Calculated properties

formula; case; method; remark; total electron-impact ionization cross section at 10 eV [Å²]; total electron-impact ionization cross section at 12 eV [Å²]; total electron-impact ionization cross section at 15 eV [Å²]; total electron-impact ionization cross section at 20 eV [Å²]; total electron-impact ionization cross section at 30 eV [Å²]; total electron-impact ionization cross section at 50 eV [Å²]
gaseous FeCpCl(CO)2; name: dicarbonylchloro(cyclopentadienyl)iron; binary-encounter-Bethe (BEB) theory on G0W0 levels//ωB97X-D3(BJ); not checked against measurements; 0.376; 1.53; 3.50; 7.89; 15.2; 22.0
gaseous SeO(OH); name: hydroxooxoselenium; binary-encounter-Bethe (BEB) theory on G0W0 levels//ωB97X-D3(BJ); not checked against measurements; 0.0524; 0.225; 0.835; 2.31; 4.51; 6.55
gaseous CuH; name: copper monohydride; binary-encounter-Bethe (BEB) theory on G0W0 levels//ωB97X-D3(BJ); not checked against measurements; 0.0656; 0.367; 0.951; 1.76; 2.82; 3.84
gaseous MoHF2; name: difluorohydridomolybdenum; binary-encounter-Bethe (BEB) theory on G0W0 levels//ωB97X-D3(BJ); not checked against measurements; 0.0411; 0.332; 0.989; 2.60; 4.91; 6.94
gaseous IrH(PF3)3; name: hydridotris(trifluorophosphine)iridium; binary-encounter-Bethe (BEB) theory on G0W0 levels//ωB97X-D3(BJ); not checked against measurements; 0.242; 1.09; 2.68; 6.10; 13.4; 20.8
gaseous TeCl(NEtMe); name: chloro(ethylmethylamido)tellurium; binary-encounter-Bethe (BEB) theory on G0W0 levels//ωB97X-D3(BJ); not checked against measurements; 0.669; 1.68; 4.21; 8.85; 15.1; 19.7
gaseous Ru(allyl)Br; name: (allyl)bromoruthenium; binary-encounter-Bethe (BEB) theory on G0W0 levels//ωB97X-D3(BJ); not checked against measurements; 0.518; 2.04; 4.73; 8.88; 14.4; 18.3
gaseous TaF2; name: tantalum difluoride; binary-encounter-Bethe (BEB) theory on G0W0 levels//ωB97X-D3(BJ); "not checked against measurements; a ground state's spin is unsure"; 0.435; 1.02; 1.75; 3.29; 5.35; 7.04
gaseous MoF3(NH2); name: amidotrifluoromolybdenum; binary-encounter-Bethe (BEB) theory on G0W0 levels//ωB97X-D3(BJ); not checked against measurements; 0.0806; 0.315; 0.859; 2.87; 6.16; 9.37
gaseous AlH3(py); name: trihydrido(pyridine)aluminium; binary-encounter-Bethe (BEB) theory on G0W0 levels//ωB97X-D3(BJ); not checked against measurements; 0.0499; 1.08; 3.23; 7.06; 12.4; 16.5
gaseous ZnO; name: zinc monoxide; binary-encounter-Bethe (BEB) theory on G0W0 levels//ωB97X-D3(BJ); "not checked against measurements; spin-contaminated"; 0.109; 0.346; 0.938; 1.87; 3.23; 4.50
gaseous BMeBr; name: bromo(methyl)boron; binary-encounter-Bethe (BEB) theory on G0W0 levels//ωB97X-D3(BJ); not checked against measurements; 0.230; 0.592; 1.77; 4.14; 7.16; 9.28